First-principles data

PBEsol predicts that Ti4IrZn (space group P4/mmm) has an E_form of -0.44 eV per atom.